Crystal; Space group; Case; Theory; Remark; Work function φ [eV]; experimental value
(110)-oriented orthorhombic PdTiSi2 surface; Pmc21; 8.8 Å thick film; MS2; -; 4.47; -
hexagonal NbSSe; P63mc; 2D form, 1 layer thick; LDA; doubtful; 5.91; -
MoS2; -; antimony incorporated on the molybdenum sublattice (SbMo) in a sheet, 1/12 substitution; GGA-PBE; -; 5.63; -
TaW; Cmmm; (010) surface, 9.2 Å film; GGA-PBE; -; 4.75; -
(001)-oriented tetragonal ZrHfN2 surface; I41/amd; 6.8 Å thick film; GGA-PBE; -; 2.26; -
PtTe; R-3m; sheet, 3 layers; GGA-PBE; -; 4.49; -
(100)-oriented orthorhombic RuMn2Ge surface; Ama2; 6.1 Å thick film; RPBE; -; 4.43; -
(010)-oriented orthorhombic BaPd2SbBi surface; Pmm2; 17.1 Å thick film; GGA-PBE; -; 3.73; -
(010)-oriented orthorhombic MoWNbC3 surface; Amm2; 4.4 Å thick film; GGA-PBEsol; -; 4.19; -
(110)-oriented orthorhombic TiHfSi4 surface; F222; 6.3 Å thick film; GGA-PBEsol; -; 4.07; -
trigonal HfSTe; P3m1; 2D form, 3-layer; PBE+D3(BJ); doubtful; 4.80; -
GaAlTe2; -; Zn substituting for Ga in a sheet, under -0.8% of biaxial strain in its plane, 1 in 9; GGA-PBEsol; doubtful; 5.22; -
AuSn2; Fm-3m; (111) surface, 3.9 Å film; revPBE; -; 4.03; -
(11-20)-oriented rhombohedral FeNaO2 surface; R-3m; 4.3 Å thick film; LDA; -; 3.61; -
(100)-oriented orthorhombic AgCa surface; Cmcm; 8.2 Å thick film; GGA-PBE; -; 2.90; -
(110)-oriented tetragonal AlCuCoMn surface; P4mm; 8.3 Å thick film; GGA-PBEsol; not the ground state; 4.66; -
(10-10)-oriented rhombohedral ReMo surface; R-3m; 4.0 Å thick film; GGA-PBEsol; -; 4.02; -
(100)-oriented tetragonal WGe2 surface; I4/mmm; 8.3 Å thick film; rVV10; -; 4.87; -
In2SbBi; -; 2D form; LDA; -; 4.81; -
(100)-oriented orthorhombic NiPtGe2 surface; Pmn21; 7.1 Å thick film; LDA; -; 4.96; -
Fe; Fm-3m; (111) surface, 5.9 Å film; LDA; doubtful; 5.32; Fe (Im-3m): work function 4.3 eV (single crystal, (111) face)
Fe2B; I4/mcm; (101) surface, 8.0 Å film; GGA-PBE; -; 3.96; Fe2B (I4/mcm): work function 3.3 eV
Co2MoB4; -; thin film exposing the (001) face, approximately 12 Å thick, with Mn on the outermost Co sites; GGA-PBEsol; -; 4.63; -
(001)-oriented rocksalt InN surface; Fm-3m; 20.9 Å thick film; GGA-PBE; doubtful; 4.21; -